Simulation summary

1. Ru cluster of 5 atoms on β-Si₃N₄(101̄0) carrying 4.5 NH₂/nm² and 4.5 NH/nm², unreacted with the surface: rev-vdW-DF2 (remark: the same calculation in r2SCAN+rVV10 missed its lab check; may include a change of the surface itself; an atom lies within the surface; rests on an intact structure that is metastable against reacting with the surface; the flat form isn't level) energy change on going from the flat-lying to the heaped or upright form -1.62 eV
2. β-ZrF4(-111), reaction ZrBr3* + F* + SiBr4(g) → ZrBr4* + SiFBr3(g) at a top Zr atom (originally bonded to 6 F), 1.80 nm² cell: HSE06-D3(BJ)//r2SCAN+rVV10 (remark: not checked against measurements; a state may be metastable) reaction energy of the ligand's uptake 0.34 eV
3. initially adsorbate-free Cu(111) slab with H added at an areal density of 27.3 nm⁻², recoil ejection of H from the surface, kick along the outward normal to the H atom, which has 3 H-Cu bonds to the surface and is outermost, 0.66 nm² cell at 0 K, one trajectory after a recoil of 2.684 eV: r2SCAN molecular dynamics (remark: may be off, as the trajectory didn't conserve energy well) strongest attractive force pulling the hydrogen atom back towards the surface 1.97 eV/Å, outward normal displacement of H at peak force 0.89 Å, trajectory angle to the surface normal upon detachment of the hydrogen 36 deg, tangential kinetic energy of the hydrogen atom as it breaks free of the surface 0.11 eV, instantaneous kinetic energy of the substrate atoms as the H breaks clear 0.06 eV, maximum displacement magnitude among slab atoms when the H recoil has just cleared the surface 0.64 Å
4. reaction Mo(OH)Cl₄* + H* → MoCl₄* + H₂O* on Si-terminated Mo₅Si₃(110): harmonic transition-state theory on RPBE//rev-vdW-DF2 (remark: a bond is so stretched that an adsorbate may be little more than its pieces; the barrier may be far too high, as the path may not begin at the reactant's lowest pose; only an estimate, as no saddle converged; further bonds break past the saddle) log10 of the reverse rate constant in s⁻¹ at 300 °C, per site at unit coverages 1.8